Calculated properties

Crystal & Case & Method & Remark & Result \\
\hline
a 5-atom Ti cluster on Si(111), with one CH3 on each top Si atom & lowest form found, unreacted with the surface & r2SCAN+rVV10 & this method missed its lab check; an atom lies within the surface; may include a change of the surface itself; includes the cost of raising sunken adatoms to the surface; rests on an intact structure that is metastable against reacting with the surface & E$_{b}$/n relative to isolated adatoms (positive = attractive) 0.11 eV; energy to remove one atom from the cluster as an isolated adatom 1.19 eV \\
a 3-atom Pd cluster on bare θ-TaN(0001), ending in Ta & lowest form found, unreacted with the surface & RPBE & the same calculation in r2SCAN+rVV10 missed its lab check & E$_{b}$/n relative to isolated adatoms (positive = attractive) -0.03 eV; energy to remove one atom from the cluster as an isolated adatom -0.01 eV; E$_{b}$/n relative to isolated gas-phase atoms (positive = bound) 4.31 eV \\